DFT results

| crystal | symmetry | system | measured | method | result |
|---|---|---|---|---|---|
| La2ScAlO6 | I4/m | - | - | DFT-HSE06 | onset of the high-absorption region (α ≥ 10/μm) 6.638 eV; spectral reflectance at 589 nm 11.72 %; refractive index at 589 nm 2.041; optical extinction coefficient at a wavelength of 589 nm 0.000; refractive index at 193 nm 2.679; optical extinction coefficient at a wavelength of 193 nm 0.090 |
| InB4N5 | Imm2 | - | - | DFT-HSE06 | onset of the high-absorption region (α ≥ 10/μm) 5.295 eV; spectral reflectance at 589 nm 14.67 %; refractive index at 589 nm 2.241; optical extinction coefficient at a wavelength of 589 nm 0.000; refractive index at 193 nm 2.428; optical extinction coefficient at a wavelength of 193 nm 0.543 |
| beta-GaSe | P63/mmc | +0.5% uniaxial strain along [0001] | unstrained GaSe (phase not stated): refractive index 2.75 (single crystal, at 1547 nm) | rev-vdW-DF2 | onset of the high-absorption region (α ≥ 10/μm) 2.655 eV; spectral reflectance at 589 nm 30.32 %; refractive index at 589 nm 3.442; optical extinction coefficient at a wavelength of 589 nm 0.167; refractive index at 193 nm 2.099; optical extinction coefficient at a wavelength of 193 nm 2.536 |
| SrO | P63/mmc | - | SrO (Fm-3m): refractive index 1.87 (at 589.3 nm, 293 K) | DFT-PBEsol | onset of the high-absorption region (α ≥ 10/μm) 3.706 eV; spectral reflectance at 589 nm 13.03 %; refractive index at 589 nm 2.130; optical extinction coefficient at a wavelength of 589 nm 0.000; refractive index at 193 nm 1.955; optical extinction coefficient at a wavelength of 193 nm 0.547 |
| SnGeO3 | P-31m | - | - | rev-vdW-DF2 | onset of the high-absorption region (α ≥ 10/μm) 1.422 eV; spectral reflectance at 589 nm 19.00 %; refractive index at 589 nm 2.505; optical extinction coefficient at a wavelength of 589 nm 0.293; refractive index at 193 nm 2.079; optical extinction coefficient at a wavelength of 193 nm 1.088 |
| SnAu6Rb2Si | R3m | - | - | DFT-r2SCAN | onset of the high-absorption region (α ≥ 10/μm) 0.863 eV; spectral reflectance at 589 nm 42.87 %; refractive index at 589 nm 2.951; optical extinction coefficient at a wavelength of 589 nm 2.248; optical extinction coefficient at a wavelength of 193 nm 1.398 |
| Ca2MgSi2S7 | P-421m | - | - | DFT-PBEsol | onset of the high-absorption region (α ≥ 10/μm) 3.851 eV; spectral reflectance at 589 nm 18.23 %; refractive index at 589 nm 2.490; optical extinction coefficient at a wavelength of 589 nm 0.000; refractive index at 193 nm 2.274; optical extinction coefficient at a wavelength of 193 nm 1.792 |
| Al2Se3 | Pna21 | - | - | DFT-HSE06 | onset of the high-absorption region (α ≥ 10/μm) 3.045 eV; spectral reflectance at 589 nm 24.79 %; refractive index at 589 nm 2.982; optical extinction coefficient at a wavelength of 589 nm 0.053; refractive index at 193 nm 2.574; optical extinction coefficient at a wavelength of 193 nm 2.148 |
| LiTiPtGa | F-43m | - | - | DFT-HSE06 | onset of the high-absorption region (α ≥ 10/μm) 2.202 eV; spectral reflectance at 589 nm 48.89 %; refractive index at 589 nm 5.648; optical extinction coefficient at a wavelength of 589 nm 0.093; refractive index at 193 nm 2.277; optical extinction coefficient at a wavelength of 193 nm 2.828 |
| MoNb2O8 | Cmm2 | - | - | DFT-r2SCAN | onset of the high-absorption region (α ≥ 10/μm) 2.932 eV; spectral reflectance at 589 nm 20.41 %; refractive index at 589 nm 2.648; optical extinction coefficient at a wavelength of 589 nm 0.001; refractive index at 193 nm 1.343; optical extinction coefficient at a wavelength of 193 nm 1.185 |
| InNbP2O8 | C2/m | - | - | DFT-r2SCAN | onset of the high-absorption region (α ≥ 10/μm) 3.652 eV; spectral reflectance at 589 nm 12.54 %; refractive index at 589 nm 2.096; optical extinction coefficient at a wavelength of 589 nm 0.016; refractive index at 193 nm 1.591; optical extinction coefficient at a wavelength of 193 nm 1.041 |
| BaSrLaBiO6 | Cm | - | - | GW (G0W0 from r2SCAN) | onset of the high-absorption region (α ≥ 10/μm) 4.681 eV; spectral reflectance at 589 nm 11.20 %; refractive index at 589 nm 2.006; optical extinction coefficient at a wavelength of 589 nm 0.000; refractive index at 193 nm 2.085; optical extinction coefficient at a wavelength of 193 nm 0.080 |
| BiMoN3 | Ama2 | - | - | DFT-r2SCAN | onset of the high-absorption region (α ≥ 10/μm) 1.552 eV; spectral reflectance at 589 nm 39.41 %; optical extinction coefficient at a wavelength of 589 nm 0.974; refractive index at 193 nm 2.071; optical extinction coefficient at a wavelength of 193 nm 2.101 |
| MgSnO3 (magnesium metastannate) | P4/mbm | - | - | DFT-PBEsol | onset of the high-absorption region (α ≥ 10/μm) 3.536 eV; spectral reflectance at 589 nm 13.79 %; refractive index at 589 nm 2.173; optical extinction coefficient at a wavelength of 589 nm 0.122; refractive index at 193 nm 2.203; optical extinction coefficient at a wavelength of 193 nm 0.760 |
| Cu2LuYTe4 | P2/m | - | - | DFT-HSE06 | onset of the high-absorption region (α ≥ 10/μm) 2.099 eV; spectral reflectance at 589 nm 37.76 %; refractive index at 589 nm 4.129; optical extinction coefficient at a wavelength of 589 nm 0.481; refractive index at 193 nm 2.103; optical extinction coefficient at a wavelength of 193 nm 1.930 |
| cubic lead hafnate | Pm-3m | - | - | RS-DDH | onset of the high-absorption region (α ≥ 10/μm) 4.242 eV; spectral reflectance at 589 nm 17.34 %; refractive index at 589 nm 2.427; optical extinction coefficient at a wavelength of 589 nm 0.000; refractive index at 193 nm 2.621; optical extinction coefficient at a wavelength of 193 nm 1.302 |